With hybrid DFT (HSE06), we obtain for B at the Mg position in sellaite (magnesium fluoride) a distance from the B atom to its nearest neighbour, F (charge +1) of 1.38 Å, a displacement of the B atom from the lattice site (charge +1) of 0.67 Å, a distance from the B atom to its nearest neighbour, F (charge 0) of 1.45 Å, a displacement of the B atom from the lattice site (charge 0) of 0.61 Å, a distance from the B atom to its nearest neighbour, F (charge -1) of 1.43 Å and a displacement of the B atom from the lattice site (charge -1) of 1.47 Å.
Calculations on B on Al's site in alpha-AlF3 in R-3c with hybrid DFT (HSE06) yield a distance from the B atom to its nearest neighbour, F (charge +2) of 1.39 Å, a displacement of the B atom from the lattice site (charge +2) of 0.70 Å, a distance from the B atom to its nearest neighbour, F (charge +1) of 1.37 Å, a displacement of the B atom from the lattice site (charge +1) of 0.63 Å, a distance from the B atom to its nearest neighbour, F (charge 0) of 1.38 Å and a displacement of the B atom from the lattice site (charge 0) of 0.57 Å.